With harmonic transition-state theory on optB88-vdW//rev-vdW-DF2, we obtain for N(CH3)2* + HCOOH* → HN(CH3)2* + HCOO* on Mo(111) (remark: the same calculation in rev-vdW-DF2 missed its lab check on barriers) a log10 of the forward rate constant in site⁻¹ s⁻¹ at 200 °C and unit coverages of 9.3, a log10 of the forward rate constant in site⁻¹ s⁻¹ at 300 °C and unit coverages of 9.9, a log10 of the forward rate constant in site⁻¹ s⁻¹ at 400 °C and unit coverages of 10.2 and a base-10 logarithm of the per-site reverse rate constant in s⁻¹ at 300 °C and unit coverages of 5.7.

With harmonic transition-state theory on r²SCAN+rVV10//rev-vdW-DF2, we obtain for the conversion of adsorbed MoO2Cl2 and adsorbed SiH3 into adsorbed MoO2Cl and adsorbed SiH3Cl on Si-terminated Mo5Si3(110) (remark: the same calculation in rev-vdW-DF2 missed its lab check on barriers) a log10 of the forward rate constant in site⁻¹ s⁻¹ at 200 °C and unit coverages of -2.0, a log10 of the forward rate constant in site⁻¹ s⁻¹ at 300 °C and unit coverages of 0.7, a log10 of the forward rate constant in site⁻¹ s⁻¹ at 400 °C and unit coverages of 2.5 and a base-10 logarithm of the per-site reverse rate constant in s⁻¹ at 300 °C and unit coverages of 0.5.

Calculations on the elementary step Ta(CH2)(CH3)* + * → Ta(CH3)* + CH2* on Si-terminated TaSi2(10-12) with harmonic transition-state theory on RPBE//rev-vdW-DF2 yield a lg(k_fwd/s⁻¹) at 200 °C of 1.0, a lg(k_fwd/s⁻¹) at 300 °C of 3.1 and a lg(k_fwd/s⁻¹) at 400 °C of 4.5.

With harmonic transition-state theory on rev-vdW-DF2, we obtain for the reaction MoO(NH)Cl2* → Mo(NH)Cl2* + O* on Mo/N-terminated β-Mo2N(001) (remark: this method missed its lab check on barriers; the program warned about an electronic state) a lg(k_fwd/s⁻¹) at 200 °C of -4.9, a lg(k_fwd/s⁻¹) at 300 °C of -1.6, a lg(k_fwd/s⁻¹) at 400 °C of 0.7 and a base-10 logarithm of the per-site reverse rate constant in s⁻¹ at 300 °C and unit coverages of 5.8.

Calculations on the loss of one H atom from adsorbed Ti(CH3)(NH3)Cl3 to the N/Ti-terminated TiN(100) surface, leaving Ti(CH3)(NH2)Cl3* and H* with harmonic transition-state theory on rev-vdW-DF2 (remark: this method missed its lab check on barriers) yield a lg(k_fwd/s⁻¹) at 200 °C of -1.0, a lg(k_fwd/s⁻¹) at 300 °C of 1.4, a lg(k_fwd/s⁻¹) at 400 °C of 3.0 and a base-10 logarithm of the per-site reverse rate constant in s⁻¹ at 300 °C and unit coverages of 4.9.

With harmonic transition-state theory on optB88-vdW//rev-vdW-DF2, we obtain for the reaction cyclo[CH(SiCl)CHCHCHCH]* → (Cp)* + SiCl* on Si/Ti-terminated C54-TiSi2(131) (axes a < b < c) (remark: the same calculation in rev-vdW-DF2 missed its lab check on barriers; an earlier saddle may be higher) a lg(k_fwd/s⁻¹) at 200 °C of 11.8, a lg(k_fwd/s⁻¹) at 300 °C of 12.1, a lg(k_fwd/s⁻¹) at 400 °C of 12.3 and a base-10 logarithm of the per-site reverse rate constant in s⁻¹ at 300 °C and unit coverages of 2.6.

Calculations on the conversion of adsorbed CHC(O)CHC(C)O and adsorbed oxygen into adsorbed CC(O)CHC(C)O and adsorbed OH on Rh(211) with harmonic transition-state theory on rev-vdW-DF2 (remark: this method missed its lab check on barriers) yield a log10 of the forward rate constant in site⁻¹ s⁻¹ at 200 °C and unit coverages of 0.8, a log10 of the forward rate constant in site⁻¹ s⁻¹ at 300 °C and unit coverages of 2.9, a log10 of the forward rate constant in site⁻¹ s⁻¹ at 400 °C and unit coverages of 4.4 and a base-10 logarithm of the per-site reverse rate constant in s⁻¹ at 300 °C and unit coverages of -3.1.

With harmonic transition-state theory on optB88-vdW//rev-vdW-DF2, we obtain for RuCl2(CO)3* + BH2* → RuCl(CO)3* + BH2Cl* on Ru(0001) (remark: the same calculation in rev-vdW-DF2 missed its lab check on barriers; only an estimate, as no saddle converged) a log10 of the forward rate constant in site⁻¹ s⁻¹ at 200 °C and unit coverages of 6.5, a log10 of the forward rate constant in site⁻¹ s⁻¹ at 300 °C and unit coverages of 7.5, a log10 of the forward rate constant in site⁻¹ s⁻¹ at 400 °C and unit coverages of 8.2 and a base-10 logarithm of the per-site reverse rate constant in s⁻¹ at 300 °C and unit coverages of 6.0.

Calculations on the reaction Co(tmeda)(CH3)Cl* → Co(tmeda)Cl* + CH3* on Al/Co-terminated CoAl(110) (tmeda: tetramethylethylenediamine) with harmonic transition-state theory on rev-vdW-DF2 (remark: this method missed its lab check on barriers) yield a lg(k_fwd/s⁻¹) at 200 °C of 12.7, a lg(k_fwd/s⁻¹) at 300 °C of 12.8, a lg(k_fwd/s⁻¹) at 400 °C of 12.8 and a base-10 logarithm of the per-site reverse rate constant in s⁻¹ at 300 °C and unit coverages of 5.4.

With harmonic transition-state theory on RPBE//rev-vdW-DF2, we obtain for the surface reaction Al(Me-amd)Cl(ads) → Al(Me-amd)(ads) + Cl(ads) on NiAl(110) with mixed Al/Ni termination (Me-amd: N,N'-dimethylacetamidinate) a lg(k_fwd/s⁻¹) at 200 °C of 11.2, a lg(k_fwd/s⁻¹) at 300 °C of 11.8, a lg(k_fwd/s⁻¹) at 400 °C of 12.3 and a base-10 logarithm of the per-site reverse rate constant in s⁻¹ at 300 °C and unit coverages of 13.1.

Calculations on the elementary step Nb(CH3)2Cl2* + * → Nb(CH3)Cl2* + CH3* on Si-terminated NbSi2(10-12) with harmonic transition-state theory on RPBE//rev-vdW-DF2 (remark: the surface itself rearranges; only an estimate, as no saddle converged) yield a lg(k_fwd/s⁻¹) at 200 °C of 12.7, a lg(k_fwd/s⁻¹) at 300 °C of 12.7, a lg(k_fwd/s⁻¹) at 400 °C of 12.7 and a base-10 logarithm of the per-site reverse rate constant in s⁻¹ at 300 °C and unit coverages of 0.3.

With harmonic transition-state theory on rev-vdW-DF2, we obtain for the reaction Co(iPr-amd)* → Co* + iPr-amd* on Co(0001) (iPr-amd: N,N'-diisopropylacetamidinate) (remark: this method missed its lab check on barriers) a lg(k_fwd/s⁻¹) at 200 °C of 6.9, a lg(k_fwd/s⁻¹) at 300 °C of 7.9, a lg(k_fwd/s⁻¹) at 400 °C of 8.6 and a base-10 logarithm of the per-site reverse rate constant in s⁻¹ at 300 °C and unit coverages of 8.6.

With harmonic transition-state theory on rev-vdW-DF2, we obtain for cleavage of Pt(CH3)2(CO)* into Pt(CH3)2* and CO* on PtSi(011) terminated by Si (axis convention b < a < c) (remark: this method missed its lab check on barriers) a lg(k_fwd/s⁻¹) at 200 °C of 9.1, a lg(k_fwd/s⁻¹) at 300 °C of 9.7 and a lg(k_fwd/s⁻¹) at 400 °C of 10.2.

Calculations on the reaction Al(N(CH3)2)3Br* → Al(N(CH3)2)2Br* + N(CH3)2* on Al-terminated Al3Ta(110) with harmonic transition-state theory on rev-vdW-DF2 (remark: this method missed its lab check on barriers; the barrier may be too low, as DFT didn't follow the whole path) yield a lg(k_fwd/s⁻¹) at 200 °C of 10.3, a lg(k_fwd/s⁻¹) at 300 °C of 10.7, a lg(k_fwd/s⁻¹) at 400 °C of 11.0 and a base-10 logarithm of the per-site reverse rate constant in s⁻¹ at 300 °C and unit coverages of 0.7.

With harmonic transition-state theory on r²SCAN+rVV10//rev-vdW-DF2, we obtain for the elementary step *NH → *H + *N on the Si-terminated tetragonal MoSi2(112) surface (remark: the same calculation in rev-vdW-DF2 missed its lab check on barriers) a lg(k_fwd/s⁻¹) at 200 °C of 0.3, a lg(k_fwd/s⁻¹) at 300 °C of 2.6 and a lg(k_fwd/s⁻¹) at 400 °C of 4.2.

Calculations on the reaction Ir(acac)(CO)2* → Ir(CO)2* + acac* on Ir(111) precovered with 2.5 acac per nm² (1.61 nm² cell, acac: acetylacetonate) with harmonic transition-state theory on rev-vdW-DF2 (remark: this method missed its lab check on clean surfaces' barriers; DFT didn't follow the whole path; may be too fast, as any rise to the separated fragments isn't counted) yield a lg(k_fwd/s⁻¹) at 200 °C of 0.3, a lg(k_fwd/s⁻¹) at 300 °C of 2.4, a lg(k_fwd/s⁻¹) at 400 °C of 3.9 and a log10 of the probability of reaction per impinging gas molecule at 300 °C, provided the layer does not block it of -5.0.